Simulation summary

1. SrC2 (C2/m, no. 12): RPA@r2SCAN ΔEf -0.2 eV per atom [experiment: SrC2 (tetragonal, I4/mmm): formation enthalpy = -75 kJ/mol (298.15 K)]
2. ZrGeO4 (Cmmm, no. 65): HSE06 ΔEf -2.6 eV per atom
3. Zn4CuBa2Ge3 (P-4m2, no. 115): HSE06 N(E) within ~0.4 eV of EF 0.287 states/eV per atom
4. NiTi2ZrSi4 (Pm, no. 6): SevenNet-0 (machine-learned potential) G_VRH 44.31 GPa, Hill-averaged Young's modulus 118.8 GPa, polycrystalline Poisson's ratio ν (Hill average) 0.341, aggregate compressional wave velocity VP 6.238 km/s, shear sound speed (polycrystalline) 3.065 km/s, Debye temperature from elastic constants 408.8 K
5. Al2ScLaO6 (P4/mmm, no. 123), 2:2 superlattice: LDA direction-averaged hole mass mh (harmonic mean) 1.806 m_0
6. Co2SiGe (C2/m), 2 + 2 superlattice: HSE06 N(E) within ~0.4 eV of EF 0.327 states/eV per atom
7. ZrIn3 (I4/mmm): r2SCAN average volume per atom 22 Å³ per atom
8. GaIrFeHf (F-43m, no. 216): PBEsol average volume per atom 14 Å³ per atom
9. MnSeS (P3m1), 3 + 3 superlattice: r2SCAN+rVV10 crystal density 4.694 g/cm3, nearest-neighbor distance averaged over all atoms 2.407 Å, a-axis length 3.454 Å, c lattice constant 17.05 Å, avg. distance from S to its 3 NNs 2.360 Å, avg. distance from Se to its 3 NNs 2.467 Å
10. CaTlSCl, sheet, two layers, parallel, Tl over S: HSE06 calculated bandgap 1.4 eV
11. SnZnCo (Amm2, no. 38): r2SCAN average volume per atom 17 Å³ per atom
12. AuNiIr3 (P2/m, no. 10), 1:1 superlattice: PBEsol ΔEf 0.2 eV per atom
13. CoTa2 (I4/mcm, no. 140): LDA N(E) within ~0.4 eV of EF 0.941 states/eV per atom
14. Cu6PdLi (P4/nmm, no. 129), 2:2 superlattice: HSE06 average volume per atom 13 Å³ per atom
15. B2AsP (Pmc2_1, no. 26): GFN1-xTB (tight binding) average volume per atom 13 Å³ per atom
16. Cd2BeSSe2 (Imm2, no. 44): PBEsol ΔEf -0.6 eV per atom
17. Cu3Ag3Sn2 (P21/m), 2 + 2 superlattice: PBEsol ΔEf 0.0 eV per atom
18. AuAgCuPt2Ba (Pma2, no. 28), 2:2 superlattice: PET-OMAD-S (machine-learned potential) average volume per atom 19 Å³ per atom
19. NiPt4Fe3 (I4/mmm, no. 139): PBEsol ΔEf -0.2 eV per atom
20. SnMgPAs (Cc, no. 9): SCAN direction-averaged hole mass mh (harmonic mean) 0.244 m_0
21. CuMoTi (P4/nmm, no. 129): MS0 (remark: doubtful: it includes the strain energy of another functional's geometry) ΔEf -0.2 eV per atom
22. D022 TiAl3 (I4/mmm): r2SCAN average volume per atom 16 Å³ per atom
23. ordered InSe0.5S0.5 (P4/nmm, no. 129), 4:4 superlattice: HSE12s (remark: doubtful: the k-mesh, or the interpolation on it, may be too coarse) N(E) within ~0.4 eV of EF 0.357 states/eV per atom
24. BiLi2Sr2SbTe6 (Pm, no. 6), 1:1 superlattice: PET-OMAD-S (machine-learned potential) average volume per atom 31 Å³ per atom
25. AlRe2V2W (Imm2, no. 44), 1:1 superlattice: HSE06 calculated bandgap 0.0 eV
26. Y2SnGe (C2/m), 2 + 2 superlattice: PBEsol average volume per atom 24 Å³ per atom
27. AgPt2 (P-3m1, no. 164): HSE06 elastic constant C33 278.9 GPa, elastic constant C44 27.91 GPa, polycrystalline Poisson's ratio ν (Hill average) 0.364, aggregate compressional wave velocity VP 4.011 km/s, shear sound speed (polycrystalline) 1.856 km/s, Debye temperature from elastic constants 248.3 K
28. Au2Ti (I4/mmm, no. 139): vdW-DF-cx magnetic moment per atom 0.1 μB per atom
29. VTaTiZrN2 (Pmm2, no. 25), 1:1 superlattice: r2SCAN calculated bandgap 0.0 eV
30. 1T-CrTe2 (P-3m1): rVV10 average volume per atom 27 Å³ per atom
31. SnIr4Sc2Ge (P4/mmm, no. 123), 1:1 superlattice: LDA N(E) within ~0.4 eV of EF 0.258 states/eV per atom
32. Lu2H2ClI3 (P3m1, no. 156): r2SCAN+rVV10 electron effective mass 0.77 m_0